crystal & symmetry & functional & result & lab value \\
\hline
monoclinic Zn$_{2}$SrRb$_{2}$O$_{4}$ & C2/m & r2SCAN shifted to the HSE06 gap & refractive index at long wavelengths 1.79; electronic permittivity 3.21; refractive index at 589 nm 1.84; birefringence at long wavelengths 0.047; birefringence at 589 nm 0.053; Abbe number 23 & - \\
La3Si6N11 & P4bm & r2SCAN shifted to the HSE06 gap & refractive index at long wavelengths 2.19; electronic permittivity 4.80; refractive index at 589 nm 2.25; birefringence at long wavelengths 0.058; birefringence at 589 nm 0.062; Abbe number 30 & - \\
TlCrVCl6 & P-31c & r2SCAN+U+rVV10 shifted to the HSE06 gap & refractive index at long wavelengths 1.96; electronic permittivity 3.84; refractive index at 589 nm 1.91; birefringence at long wavelengths 0.041; birefringence at 589 nm 0.280; onset of direct absorption at 1 per μm 1.85 eV & - \\
cubic Cs$_{2}$PoCl$_{6}$ & Fm$\bar{3}$m & r2SCAN shifted to the HSE06 gap with spin–orbit coupling & refractive index at long wavelengths 1.97; electronic permittivity 3.90; refractive index at 589 nm 2.09; Abbe number 9.1; onset of direct absorption at 1 per μm 3.33 eV; calculated onset above band gap 0.35 eV & refractive index = 1.86 (cubic, at 589 nm) \\